Computed values

r2SCAN+rVV10 gives the reaction SiH4(g) + Cl* → H* + SiH3Cl(g) (exchange with a surface group; the two bonds swap partners) at a surface Si atom on Si(001)-(2×1)-Cl surface with the in-plane lattice strained −1.5% from its unstrained value (surface supercell of 2.29 nm²) a R(H-Si) in the transition-state geometry, new bond of 1.62 angstrom, a R(Si-Cl) in the transition-state geometry, new bond of 2.42 angstrom, a TS bond length of the H–Si bond that is cleaved of 1.72 angstrom, a TS bond length of the Si–Cl bond that is cleaved of 2.40 angstrom and a minimum possible magnitude of the imaginary frequency at the saddle point of 320 cm⁻¹.
HSE06 on r2SCAN geometries gives an O atom (bonded to 4 In at 2.13 to 2.20 Å) in amorphous In2O3 (melt-quench model no. 2, without defects) (remark: such values missed their lab check; a learned potential made the glass) a ¹⁷O quadrupolar coupling constant C_Q of -2.02 MHz.
r2SCAN on r2SCAN+rVV10 geometries predicts that a slab model of the orthorhombic Pbcn ZrO2 (011) surface (free-standing, 8 cation layers) (indices for (a, b, c) = (5.0, 5.6, 5.2) Å, 3 H2O(ads) per 38 Å² on each side) (remark: not checked against measurements; the Pbcn crystal isn't quite a minimum) has an energy above the monoclinic bulk (space group P21/c), with H2O referenced to the free molecule at 0 K of 72.7 meV per cation.
r2SCAN predicts that a Ga atom (bonded to 5 O; to 6 O without the defect; 2.45 Å from the defect) at an O vacancy holding one H (charge -1; as H on metal; the missing O was bonded to 1 In, 2 Ga and 1 Zn; nearest metals Zn at 1.8 Å, Ga at 2.2 Å, Ga at 2.4 Å, In at 2.5 Å and Ga at 2.9 Å) in amorphous InGaZnO4 (remark: not checked against measurements; a learned potential made the glass; it may ionize in a larger cell; metals trap two of the electrons, and in HSE06 such forms are almost never as stable as charge +1; includes a lasting rearrangement of the glass; without the cell's charged background, about 0.2 eV higher per unit of positive charge; with the core hole its sign may differ) has a Ga 1s BE shift (initial state only) vs. mean Ga BE of the defect-free film of 0.07 eV and a Ga 1s binding energy shift in the initial-state approximation, relative to the same atom without the defect of -0.11 eV.
DD-PBE0 on HSE06 geometries gives a copper dopant on a gallium site in gallium(III) nitride (charge -1, spin 1/2, about Cs symmetry, nucleus: Ga with 4 N at 1.92 to 1.97 Å, 3.14 Å from the atom with the most spin) a ⁶⁹Ga quadrupole coupling constant of -8.95 MHz and a ∫(ρ↑ − ρ↓) dV over the atom's Voronoi cell of 0.002 electrons.
a mean-field microkinetic model on rev-vdW-DF2 (worse than guessing on published processes) predicts that Mo thermal ALD on Mo(110) with MoO2I2 as the precursor and (CH3)2NNH2 as the co-reactant (doses: 10 Pa for 2 s then 100 Pa for 10 s, with 5 s purges) (remark: this model missed its lab check; saturation is unsure, as dense layers rebuild the surface; no growth of Mo; that may be false, as this functional puts deposition too far uphill; not yet steady) has a net Mo GPC at 200 °C of 0.0070 atoms/nm².
LDA predicts that (Ca, Ta) co-doped rutile TiO2 with 1 Ca and 2 Ta on Ti sites in 16 formula units (configuration: lowest energy found, geometry: stress-free, space group: P1, axes: ideal rutile with a ≤ b, single domain, 0 K, fixed strain) (remark: the same calculation in r2SCAN+rVV10 missed its lab check; the rutile cell can't hold a distortion that may lower it; functionals disagree on how polar it is; the cell is polar, so this may be a frozen ferroelectric's response; undoped rutile TiO2 comes out much too soft) has a secant permittivity along c between ±1 MV/cm of 248, a field-induced polarization at 1 MV/cm along c (stiffer field polarity) of 16.87 μC/cm2, a dielectric energy density at 1 MV/cm along the stiffer of the ±c directions of 7.25 J/cm³, an electric polarisation induced by a 1 MV/cm field in the more polarisable sense of the c axis of 26.80 μC/cm2 and an energy storage density at 1 MV/cm in the softer direction along the c axis of 12.76 J/cm³.
LDA predicts that t-phase (P42/nmc) Hf0.5Zr0.5O2 with Mo dopants on 12.5% and compensating vacancies on 6.25% of the cation sublattice (stress-free, Zr14Hf12Mo4O64 SQS supercell, one configuration) (remark: the same calculation in r2SCAN+rVV10 missed its lab check; the tetragonal cell is distorted, and is tetragonal only on average) has a ΔE relative to the polar Pca2_1 phase of -29.6 meV per formula unit.
r2SCAN-D4//ωB97X-D3(BJ) predicts that the gas-phase ion-pair formation e⁻ + ScCl2(NEtMe) → ScCl(NEtMe)⁺ + Cl⁻ + e⁻ (remark: not checked against measurements) has a thermodynamic energy threshold E_thr at 0 K of 7.45 eV.
r2SCAN+rVV10 with PBEsol's Born charges and ε∞ predicts that rutile TiO2 with 2 Al for Ti and 1 O vacancy in 8 formula units (lowest arrangement found, (110) film strained 50% of the way to the lattice of SnO2, space group P1, the ideal rutile cell's axes a ≤ b, single domain at 0 K and fixed strain) (remark: this method missed its lab check; functionals disagree on whether it's polar; the cell is polar, so this may be a frozen ferroelectric's response; undoped rutile TiO2 comes out much too soft) has a lowest eigenvalue of ε(0) of 49.2, a middle eigenvalue of ε_static of 73.4 and a max. principal static k-value of 130.
PBE0-D3(BJ)//ωB97X-D3(BJ) gives the gas-phase dissociative ionization e⁻ + PH(NHMe)2 → P(NHMe)2⁺ + H + 2 e⁻ (remark: not checked against measurements) a thermodynamic energy threshold E_thr at 0 K of 8.77 eV.
r2SCAN predicts that an O atom (bonded to 3 Ga; 3.30 Å from the defect) at interstitial H (charge +1; as a hydroxyl; nearest metals Ga at 2.5 Å, Ga at 2.5 Å, Ga at 2.7 Å, Ga at 3.3 Å and Ga at 3.5 Å) in amorphous In-Ga oxide (In:Ga = 1:2) (remark: such values missed their lab check; a learned potential made the glass) has a ¹⁷O quadrupolar coupling constant C_Q of -6.10 MHz and a quadrupolar asymmetry parameter ηQ of 0.78.